hexagonal Al2 C1 (P63/mmc), (20-21) slab by r2SCAN => surface energy 1.58 J/m2